Calculated properties

Crystal, Space group, Functional, σ_abs/V for a small spherical nanoparticle in water at λ = 400–700 nm [μm²/μm³], σ_abs/V for a small spherical nanoparticle in water at λ = 700–1350 nm [μm²/μm³]
IrCo₃, Imm2, r2SCAN meta-GGA, 8.9, 2.8
Bi₂SnRh₃, Cmcm, r2SCAN meta-GGA, 19, 5.5
Au₄AgLa₂Ge₃, P4̄m2, r2SCAN meta-GGA, 17, 6.2
InMnCu₂S₄, I4̄2m, r2SCAN meta-GGA, 4.1, 14
W₁₄TaTi, Cmmm, r2SCAN meta-GGA, 11, 4.2
Sn₂Al₃AuCa₃, P6̄2m, r2SCAN meta-GGA, 14, 3.1
GdRu3B2, P6/mmm, r2SCAN meta-GGA, 16, 4.9
Zn₇Pd₂Y₃, R3̄m, r2SCAN meta-GGA, 29, 3.5
Bi₅In₅La₂, C2/m, r²SCAN+rVV10, 13, 3.3
Pd₆La₂BSb, R3̄m, r2SCAN meta-GGA, 19, 6.9
Al₇Ag₂Ca₂Sr, R3̄m, r2SCAN meta-GGA, 17, 5.1
CuPt₂Sr₄, R3̄m, r2SCAN meta-GGA, 26, 9.4
Sc5ON4, Immm, r2SCAN meta-GGA, 3.0, 31
HfNbS4, P2/m, r²SCAN+rVV10, 16, 7.5
HgPu2O2, I4/mmm, r2SCAN meta-GGA, 35, 7.9
CuIr₂Mg, C2/m, r2SCAN meta-GGA, 13, 4.4
ScZr2P, Cmcm, r2SCAN meta-GGA, 15, 4.1
ZnTa₄B, P4/mcc, r2SCAN meta-GGA, 13, 4.2
NbTi₂Sc₃N₆, C2/m, r2SCAN meta-GGA, 36, 6.0
SnPdSr, P6̄2m, r2SCAN meta-GGA, 22, 6.8
In₂AgLa₂, C2/m, r2SCAN meta-GGA, 22, 6.3
Sn₂CuPdBa, I4̄m2, r2SCAN meta-GGA, 24, 8.5
Al₂AuZr₂, P4/mbm, r2SCAN meta-GGA, 12, 4.3
Sc₄P₃S, Cmmm, r2SCAN meta-GGA, 12, 11
Al₈Pt, I4/mmm, r2SCAN meta-GGA, 6.9, 1.7
BaAlSi, P-6m2, r2SCAN meta-GGA, 11, 8.3
CaTiVIr2, I-4m2, r2SCAN meta-GGA, 14, 6.7
Pt₄PdLa₂Ge₃, P4̄m2, r2SCAN meta-GGA, 19, 7.3
PtPd₂Sr₂, Immm, r2SCAN meta-GGA, 16, 7.0
Y₈GeSe₄S₃, R3̄m, r2SCAN meta-GGA, 31, 13
Ca2Zn4In3Al, P-4m2, r2SCAN meta-GGA, 13, 6.8
Pt₅Sc₆, Immm, r2SCAN meta-GGA, 28, 5.4